Simulation summary

An O atom (bonded to C, and to Ru of the surface; accepting an H bond from O) of intact adsorbed acetylacetone (enol) on Ru(0001) surface with a 1/4 ML p(2×2) oxygen adlayer in hcp hollow sites (coverage 0.99 × 10¹⁴ cm⁻²) was studied in PBEsol ΔSCF on r2SCAN+rVV10 geometries (remark: not checked against measurements), where its core-level O 1s binding-energy shift (relative to O bonded to C in gaseous Hacac, after adding the adsorbate-free surface's work function) equals -0.44 eV.
An O atom (of a hydroxyl; neighbours Ga at 1.91 Å (which has 4 O), In at 2.24 Å (5 O), Zn at 2.33 Å (5 O); H at 0.973 Å; 0.97 Å from the defect) at interstitial H (charge -1; as a hydroxyl; nearest metals Ga at 2.5 Å, Zn at 2.6 Å, Ga at 2.6 Å, In at 2.8 Å and Ga at 3.0 Å) in amorphous InGaZnO4 generated with a cooling rate of 270 K/ps was studied in LAK ΔSCF on r2SCAN geometries (remark: a learned potential made the glass; metals trap two of the electrons, and in HSE06 such forms are almost never as stable as charge +1; includes a lasting rearrangement of the glass; without the cell's charged background, about 0.2 eV higher per unit of positive charge), where its O 1s XPS binding energy shift vs. the mean over O atoms in the defect-free film equals 2.08 eV.